Calculated properties

With r2SCAN+rVV10, we obtain for a free-standing (1̄11) slab of monoclinic (P21/c) Hf₀.₅Zr₀.₅O₂ with 5 cation layers (layer-by-layer Hf/Zr alternation, 4 O-to-NH substitution(s) per surface in a 44 Å² cell) (remark: not checked against measurements) a surface stress along the cell's 6.73 Å edge (positive if tensile) of 1.79 N/m, a surface stress perpendicular to the cell's 6.73 Å edge (positive if tensile) of 2.09 N/m and a magnitude of the shear surface stress along the cell's 6.73 Å edge of 0.40 N/m. With PBEsol ΔSCF on r2SCAN+rVV10 geometries, we obtain for a C atom (in C2H6N; bonded to 3 H and N; one of 2 alike) of reacted SiH(NMe2)3 (split into C4H13N2Si (on O) and C2H6N (on Si)) on dried amorphous SiO2, with strained, exposed Si and 1.4 free OH per nm² (coverage 0.69 per nm²) (remark: not checked against measurements; one small patch, and a learned potential made the glass; the surface is metastable, as it has a lower form; other products may be lower) a core-level C 1s binding-energy shift (relative to C bonded to 3 H and N in gaseous SiH(NMe2)3) of 0.39 eV. With transition-state theory on r2SCAN+rVV10, we obtain for the reaction N-H* + InMe3 → N-InMe2* + CH4 (first ligand exchange) on TiN(111), with a full layer of NH in the places of the next N (0.93 nm² surface cell) (remark: this method missed its lab check on barriers) a log10 of the rate constant of crossing the barrier in s⁻¹ (from the adsorbed state, 100 °C) of 3.3, a log10 of the rate constant of crossing the barrier in s⁻¹ (from the adsorbed state, 200 °C) of 5.3, a log10 of the rate constant of crossing the barrier in s⁻¹ (from the adsorbed state, 300 °C) of 6.6 and a log10 of the rate constant of crossing the barrier in s⁻¹ (from the adsorbed state, 400 °C) of 7.5. Calculations on Ta(HCl)(NH₂)Cl_ad on N-term. ε-TaN(101̄1) with RPBE//rev-vdW-DF2 (remark: the same calculation in rev-vdW-DF2 missed its lab check; some starts fell apart, so it may be short-lived) yield a formation energy (against Ta(s), HCl(g), NH3(g) and H2(g)) of -2.36 eV. With r2SCAN-D4//ωB97X-D3(BJ) (ωB97X-V for some structures), we obtain for Ru(dmbd)(CO)₂(g) + NH₃(g) → RuH(dmbd)(NH₂)(CO)₂(g) (oxidative addition) (dmbd: 2,3-dimethylbutadiene) (remark: the same calculation in ωB97M-V missed its lab check on transition metals' reaction enthalpies; a species has a lower, rearranged form) a reaction enthalpy at 298 K of 22.8 kJ/mol. With ωB97X-D3(BJ), we obtain for the activated complex in the gas-phase protolytic reaction between SiH₃N(CH₃)₂ and HI that yields SiH₂IN(CH₃)₂ and H₂ (singlet reaction channel) a H-H distance (forming bond) of 0.86 Å and a H-H Mayer bond order (forming bond) of 0.54. With LDA, we obtain for rutile TiO2 with 7 Sn for Ti in 8 formula units (one quasi-random cell, stress-free, space group Immm) (remark: not checked against measurements) a calculated band gap of 1.76 eV. Calculations on the dissociation of adsorbed BHCl₂ into adsorbed BCl₂ and H on Co(0001) with RPBE//rev-vdW-DF2 yield an activation barrier from the adsorbed reactant of 0.27 eV and an energy of the transition state relative to the gas-phase reactant of -0.28 eV. Calculations on breakdown of CHCHCCCHC already adsorbed on iridium (211) into CHCHC* and CCHC* with RPBE//rev-vdW-DF2 yield an activation barrier from the adsorbed reactant of 1.33 eV. With LAK on r2SCAN geometries, we obtain for a Ga atom (bonded to 4 O; 3.55 Å from the defect) at an O vacancy holding one H (charge -1; as H on metal; the missing O was bonded to 4 Ga; nearest metals Ga at 1.9 Å, Ga at 2.1 Å, Ga at 2.2 Å, Ga at 2.3 Å and Ga at 3.2 Å) in non-crystalline Ga₂O₃ (remark: such values missed their lab check; a learned potential made the glass; metals trap two of the electrons, and in HSE06 such forms are almost never as stable as charge +1) a quadrupole coupling C_Q of ⁷¹Ga of -17.9 MHz. Calculations on a Si atom (bonded to 4 Si at 2.35 to 2.40 Å; 1.6 Å into the Si from the Si/SiO2 interface at the channel's upper face) in a stack of HfO2/nitrided SiO2 on Si(001) with r2SCAN ΔSCF on HSE06 geometries (remark: atoms' shifts narrowly missed their lab check; one small model of the interface; the frozen core made Si's shifts 12% too large in test molecules) yield a core-level Si 2p binding-energy shift (relative to the mean line inside the Si) of -0.04 eV. With r2SCAN on r2SCAN+rVV10 geometries, we obtain for the reaction P-O + HF → P-F + H-O of one molecule with one P-O bond in BPSG oxide with atomic ratios B/Si = 3/14 and P/Si = 2/14 (simulation cell Si₂₈B₆P₄O₇₅) (for cleavage of one typical 1.56 Å bond between the P under attack (bound to 4 O) and the departing O (bound to 1 P and 1 Si, bond angle 134°)) (remark: not checked against measurements; the glass is a bond-switching model) an energy of the molecule beside the bond before it reacts (relative to the free gas and the empty glass) of -0.45 eV.